Calculated properties

At the r2SCAN+rVV10 level, HfO2:Na (6.25 cat%) in the monoclinic P21/c phase with compensating V_O on 4.69% of sites (0 GPa, Hf30Na2O61 quasirandom supercell, single configuration) shows a density of 9.601 g/cm³ and an effective polar phonon frequency of 342 cm-1. According to HISS, Sb substituting for the Si of a Si dangling bond with three N back-bonds near the interface of Si3N4 on the polar faces of Al0.25Ga0.75N (amorphous Si3N4 on Al0.25Ga0.75N(000-1) (N face), interface no. 2, 5.1 Å from the interface into the Si3N4) (remark: one site in one model; the same calculation in HSE06 missed its lab check) has a transition level above valence band of Al0.25Ga0.75N (-1/-2) of 4.13 eV. According to harmonic transition-state theory on r2SCAN+rVV10//rev-vdW-DF2, the dissociation Si3H8* → SiH3SiHSiH3* + H* on the mixed Ru/Si-terminated RuSi(110) surface (CsCl structure) precovered with 6.2 CO per nm² (A = 0.97 nm²) (remark: the same calculation in rev-vdW-DF2 missed its lab check on clean surfaces' barriers; the barrier may be too high, as the path starts above the reactants' lowest state) has a log10 of the reaction probability per collision from the gas (300 °C, if the layer doesn't block it) of -0.6. At the HSE06 on r2SCAN geometries level, an O atom (bonded to 3 In and 1 Zn at 2.05 to 2.15 Å) in a-InZnO (In:Zn = 5:1) (no defects, quench #7) (remark: such values missed their lab check; a learned potential made the glass) shows a quadrupole coupling C_Q of ¹⁷O of 3.08 MHz. At the r2SCAN + spin-orbit coupling + Boltzmann transport with a constant mean free path level, Co2PdSe12Ta4 (space group C2/m, no. 12) (r2SCAN cell and atomic positions, with c > a > b) (remark: the same calculation in r2SCAN missed its lab check; without dispersion, so weakly bound layers or chains may lie too far apart; its Fermi surface is small, so slight doping could change this greatly; may not be converged; so anisotropic that a polycrystal's value can lie far from the mean; numerically unsure, as it hardly conducts in one direction) shows an apparent carrier density from the size of the mean Hall coefficient at 295 K of 0.0628 ×10²² cm⁻³. At the r2SCAN-D4/SMD//B3LYP-D4 with 12 explicit outer waters level, the anation of [Ir(H2O)6]³⁺ by C3H3N2⁻ in aqueous medium to yield [Ir(C3H4N2)(OH)(H2O)4]²⁺ and H2O (ligand, in any protonation state: pyrazole) (remark: the same calculation in ωB97M-V/SMD missed its lab check; the method's mean absolute error on like measurements is 2.9 log units; a structure keeps a stray imaginary mode) shows a log10 of the binding constant at 25 °C of 21.4. At the DFT-r2SCAN level, an In atom (bonded to 6 O; 3.19 Å from the defect) at interstitial H (charge -1; as H on metal; nearest metals Zn at 1.7 Å, In at 1.9 Å, In at 2.7 Å, In at 3.1 Å and In at 3.2 Å) in amorphous In-Zn oxide (In:Zn = 2:1) (remark: not checked against measurements; a learned potential made the glass; usually not the lowest form at this charge; without the cell's charged background, about 0.2 eV higher per unit of positive charge; with the core hole its sign may differ) shows an initial-state In 1s binding-energy shift (relative to its element's mean in the defect-free film) of -0.01 eV and an initial-state In 1s binding-energy shift (relative to the same atom without the defect) of 0.39 eV. According to DFT-PBEsol, diffusion of the pair of substitutional P and a vacancy on Si sites in bulk fluorite CoSi2 (remark: not checked against measurements) has a migration barrier of 1.88 eV. According to r2SCAN+rVV10, the reaction NH3(g) + C2H5* → NH2* + C2H6(g) (exchange with a surface group; the molecule's H atom bonds to the surface group's C atom, and the rest of the molecule stays on the surface) at a surface Ga atom on otherwise bare GaN(11-20) (neighbouring N atom carrying H, lateral cell area 1.14 nm²) has a zero-point correction to the activation barrier (from the adsorbed state) of -0.17 eV, a zero-point correction to the transition-state energy (relative to the separated reactants) of -0.04 eV, a zero-point correction to the adsorption energy before reaction of 0.13 eV and a zero-point correction to the reaction energy (from the separated reactants to the separated products) of 0.02 eV. According to binary-encounter-Bethe (BEB) theory on G0W0 levels//ωB97X-D3(BJ), gaseous MoCp2(NH2)2 (name: diamidobis(cyclopentadienyl)molybdenum) (remark: not checked against measurements) has a total electron-impact ionization cross section at 50 eV of 37.1 Å², a total electron-impact ionization cross section at 70 eV of 38.5 Å², a total electron-impact ionization cross section at 100 eV of 37.1 Å², a total electron-impact ionization cross section at 200 eV of 29.0 Å², a total electron-impact ionization cross section at 500 eV of 16.9 Å² and a total electron-impact ionization cross section at 1000 eV of 10.2 Å². At the ωB97M-V//r2SCAN+rVV10 level, the reaction SiH3* → SiH2* + H* (further dissociation; following SiH3(NiPr2) → SiH3* + NiPr2*; the grafted Si is bonded to one O of the surface) on bare TiO2(101) (anatase) (surface supercell of 1.16 nm²) (remark: not checked against measurements) shows an activation barrier of 0.92 eV and a reverse barrier of 0.07 eV. At the r2SCAN + T-matrix and Boltzmann transport level, a Mn dopant on an In site (Mn_In) in bixbyite indium(III) oxide (space group Ia-3, no. 206) (In site of C2 symmetry, q = +2, 2 unpaired e⁻, no free-carrier scattering, nd = 1×10²⁰ cm⁻³) (remark: this method missed its lab check on dopants that give free carriers; the defect's scattering is probably a little low; leaves out scattering by the defect's spin or reorientation; sensitive to a small gap between the defect's levels) shows a reduction of the lattice thermal conductivity at 300 K of 13 % and an added thermal resistivity at 300 K of 11 m K/kW.